DFT results

Within r²SCAN, vacancy-assisted Ge migration in rhodium monosilicide [Pnma] (Si-substitutional, in a pair with V_Si, axes chosen so that c > a > b) is found to have a Bader charge of Ge in the lowest-energy configuration of 0.39 e, a magnetic moment of Ge in the lowest-energy state of 0 Bohr magnetons, a ΔV<sub>rel</sub> (ground state) of -1.5 Å^3, a d<sub>min</sub>(Ge-Rh) in the lowest-energy configuration of 2.45 Å and a d<sub>min</sub>(Ge-Si) in the lowest-energy configuration of 2.64 Å. an extra Ge atom in amorphous Ru70Ta30 (relaxed from the largest voids, mean over sites) was studied in r²SCAN (remark: a learned potential made the glass), where its Bader partial charge of germanium at the transition state of the lowest-activation-energy hop equals -0.11 e, its Bader atomic volume of Ge at the saddle point of the lowest-barrier jump equals 14.0 Å^3, its Ge magmom at the transition state of the easiest hop equals 0 Bohr magnetons and its d<sub>NN</sub>(Ge) at the saddle point of the lowest-barrier hop equals 2.37 Å. substitutional Ge on the Zr site in amorphous Ru<sub>50</sub>Zr<sub>50</sub> (averaged over the different sites) was studied in r²SCAN (remark: a learned potential made the glass), where its Bader charge on the Ge atom equals -0.27 e, its V<sub>Bader</sub>(Ge) equals 16.5 Å^3, its magnetic moment of the germanium atom, m(Ge) equals 0 Bohr magnetons and its distance from Ge to its nearest neighbor equals 2.55 Å. Within r²SCAN, interstitial Ge in amorphous Ta<sub>75</sub>Si<sub>25</sub> (relaxed from the largest voids, site-averaged) (remark: a learned potential made the glass) is found to have a QTAIM charge of Ge at the equilibrium position of -1.05 e, an atomic volume of Ge at its relaxed site from Bader analysis of 17.1 Å^3, a magnetic moment of Ge at rest of 0 Bohr magnetons and a distance from Ge to its nearest neighbor at rest of 2.44 Å. Within r²SCAN, Hf<sub>Ge</sub>-H<sub>i</sub> in hexagonal germanium(IV) oxide (charge +1, atom: Ge with 4 O at 1.72 to 1.83 Å, 2.3 Å from the defect) is found to have a ground-state q<sub>Bader</sub>(Ge) of 2.50 e and a change in Ge Bader charge relative to the perfect crystal of -0.02 e. Within r2SCAN on r2SCAN+rVV10 geometries, a surface Ge atom (bonded to 3 Ge, and to N of the adsorbate; 0.5 Å below the adsorbate-free surface's top heavy atom) beside intact adsorbed trisilylamine on p(2×2) asymmetric-dimer reconstruction of clean Ge(100) (0.78 nm⁻² coverage) (remark: at best metastable, as a reacted form is lower) is found to have a Bader atomic charge q(Ge) in the electronic ground state of 0.22 e and a net Bader charge of the core-ionized germanium atom, core-hole charge included of 0.01 e. Within r²SCAN, Ca<sub>Ga</sub>-Ge<sub>Ga</sub> in β-gallium sesquioxide (charge 0, on the Ga site with 6 O at 1.94 to 2.07 Å and the Ga site with 4 O at 1.84 to 1.87 Å, atom: Ge with 4 O at 1.73 to 1.78 Å, part of the defect) is found to have a ground-state q<sub>Bader</sub>(Ge) of 2.45 e.